Calculated properties

Ti-for-Al substitution at the Σ3 (112)[1-10] STGB of L1_2 Al3Sc (solute at its minimum-energy site, area per solute 1.64 nm²) was studied in DFT-r2SCAN, where its shortest Ti-Al distance from the solute equals 2.79 Å, its shortest Ti-Sc distance from the solute equals 2.98 Å, its Bader charge of the Ti solute equals 0.74 e, its Hirshfeld magnetic moment of the Ti solute equals 0.00 μB and its Voronoi volume of the Ti solute equals 18.8 Å³.